| Crystal | Space group | System | Functional | Remark | E_form [eV] |
|---|---|---|---|---|---|
| VAu6Cu | Pmmm, No. 47 | neutral vanadium-on-Cu antisite, 32-atom cell, μi = μi(pure element) | DFT-HSE06 | doubtful: it includes the strain energy of another functional's geometry | -0.3 |
| Ga3Al3As4Sb2 | P3m1, No. 156 | neutral Ga-on-Al antisite (Ga(Al)) (site 3 of 3), 48-atom cell, μi = μi(pure element) | DFT (LDA) | doubtful: it includes the strain energy of another functional's geometry | 0.1 |
| alamosite (PbSiO3) | - | neutral O self-interstitial (O(i)), 60-atom cell, μi = μi(pure element) | DFT-HSE06 | doubtful: it includes the strain energy of another functional's geometry | 1.8 |
| Pt7Cu2 | P-31m | neutral Pt vacancy (next to 6 Cu and 6 Pt), 27-atom cell, Pt-rich | DFT-r2SCAN | - | 1.2 |
| CaAuAgIn | F-43m, No. 216 | neutral In vacancy (V(In)), 32-atom cell, μi = μi(pure element) | PET-OMat-S (machine-learned potential) | - | 1.5 |
| Ga5Al2As6Sb | R3m, No. 160 | neutral Sb self-interstitial (Sb(i)), 42-atom cell, μi = μi(pure element) | PBEsol+D3(BJ) | doubtful: it includes the strain energy of another functional's geometry | 3.0 |
| SrCaHf2O6 | Imm2, No. 44 | neutral interstitial H atom (H(i)), 30-atom cell, μi = μi(pure element) | DFT-HSE06 | doubtful: it includes the strain energy of another functional's geometry | 3.4 |
| K4Ag2SbBi | Amm2, No. 38 | neutral Sb vacancy (V(Sb)), 32-atom cell, μi = μi(pure element) | r²SCAN+D3(BJ) | doubtful | 3.2 |
| ZrNbCGe | P-3m1, No. 164 | neutral Nb-on-Ge antisite (Nb(Ge)), 32-atom cell, μi = μi(pure element) | r²SCAN-L | doubtful: it includes the strain energy of another functional's geometry | 2.6 |
| UOSe | P4/nmm, No. 129 | neutral Se vacancy (V(Se)), 24-atom cell, μi = μi(pure element) | DFT-r2SCAN | doubtful: it includes the strain energy of another functional's geometry | -1.6 |
| Zr5TiN6 | P-3m1 | neutral O interstitial, 36-atom cell, from the pure elements | r²SCAN+rVV10 | - | -0.7 |
| Y3CoAlS7 | P63, No. 173 | neutral Y vacancy (V(Y)), 24-atom cell, μi = μi(pure element) | SevenNet-l3i5+D3(BJ) (machine-learned potential) | - | 6.7 |